Calculated properties

crystal; space group; theory; remark; ω_max(Γ) [cm⁻¹]
CdHgTe2; R3m; PBEsol; without LO-TO splitting; 144